DFT results

r²SCAN+rVV10 run on GaPHCl (No. 164) finished: K0 = 24 GPa